First-principles data

r²SCAN predicts that a (001) slab of lacunar spinel V₄GaS₈ (F4̄3m, cubic) (4.8 Å thick) (remark: doubtful: it includes the strain energy of another functional's geometry) has a surface energy of 0.39 J/m2.
MACE-MPA-0 (machine-learned potential) gives a (100) slab of PbSiGe₂ (Pmn2₁, orthorhombic) (4.2 Å thick) a surface energy of 0.41 J/m2.
DFT-LDA gives a (110) slab of TiCrN₂ (P4/mmm, tetragonal) (8.4 Å thick) (remark: doubtful: it includes the strain energy of another functional's geometry) a surface energy of 1.70 J/m2.
PET-OMat-S (machine-learned potential) predicts that the (010) surface of ThWB4 (Cmmm) (4.8 Å film) has a surface energy of 2.14 J/m2.
PET-OMat-S (machine-learned potential) gives a (010) slab of WMoC (P2₁2₁2, orthorhombic) (10.5 Å thick) a surface energy of 2.96 J/m2.
PET-OMAD-S (machine-learned potential) gives a (100) slab of MoSiO₄ (Cmmm, orthorhombic) (6.3 Å thick) a surface energy of 1.31 J/m2.
r²SCAN+D3(BJ)-ATM predicts that a (112̄0) slab of GaAlInP₃ (P3m1, trigonal) (5.9 Å thick) has a surface energy of 1.00 J/m2.
DFT-LDA gives a (010) slab of TiMo₂ (Fmmm, orthorhombic) (4.6 Å thick) (remark: doubtful: it includes the strain energy of another functional's geometry) a surface energy of 2.85 J/m2.
MACE-MPA-0 (machine-learned potential) predicts that the (100) surface of Mn2CoNiP2 (Pmn21) (6.8 Å film) has a surface energy of 1.83 J/m2.
PET-OMat-S (machine-learned potential) gives a (101) slab of TiTa₂Ru₃ (P4/mmm, tetragonal) (8.7 Å thick) a surface energy of 2.54 J/m2.
PET-OMat-S (machine-learned potential) gives a (110) slab of CdHgTe₂ (Pmc2₁, orthorhombic) (4.0 Å thick) a surface energy of 0.12 J/m2.
MEAM (force field) gives a (100) slab of Fe₂CoNi₃ (C2, monoclinic) (8.1 Å thick) a surface energy of 1.89 J/m2.
PET-OMat-S (machine-learned potential) gives the (11-20) surface of GaAl3Sb4 (R3m) (10.9 Å film) a surface energy of 0.52 J/m2.
PET-OMat-S (machine-learned potential) gives a (110) slab of GeAlAsSe (P4/mmm, tetragonal) (16.4 Å thick) a surface energy of 0.22 J/m2.
PBEsol+D3(BJ) predicts that the (0001) surface of beta-Si3N4 (P63/m) (4.4 Å film) (remark: doubtful: it includes the strain energy of another functional's geometry) has a surface energy of 3.37 J/m2. In the lab, Si3N4 (phase not stated) shows a mean surface energy of 1.8 J/m² (powder, clean, not oxidised).
GGA-PBE gives a (100) slab of t-hafnium(IV) oxide (8.9 Å thick) (remark: doubtful: it includes the strain energy of another functional's geometry) a surface energy of 1.50 J/m2.
GGA-PBE gives a (112̄0) slab of alpha-alane (aluminum trihydride) (4.4 Å thick) (remark: doubtful: it includes the strain energy of another functional's geometry) a surface energy of 0.54 J/m2.
PBE+D3(BJ) gives the (110) surface of CuTe (Fm-3m) (5.7 Å film) a surface energy of 0.96 J/m2.
GGA-PBE predicts that a (112̄0) slab of Pb₃C₂Ge (P3m1, trigonal) (6.0 Å thick) has a surface energy of -0.34 J/m2.
r²SCAN+rVV10 gives a (001) slab of CrB-type nickel monoboride (8.9 Å thick) (remark: doubtful: it includes the strain energy of another functional's geometry) a surface energy of 3.01 J/m2.
GGA-PBE gives the (110) surface of rock-salt TiN (Fm-3m) (9.0 Å film) a surface energy of 2.59 J/m2.
GGA-PBEsol predicts that a (010) slab of W₃Mo (P2₁/m, monoclinic) (6.7 Å thick) has a surface energy of 3.54 J/m2.
SevenNet-l3i5 (machine-learned potential) gives a (100) slab of TiCoSi (Pnma, orthorhombic) (12.1 Å thick) a surface energy of 2.21 J/m2.
WC predicts that the (110) surface of rock-salt SrTe (Fm-3m) (4.8 Å film) has a surface energy of 0.58 J/m2.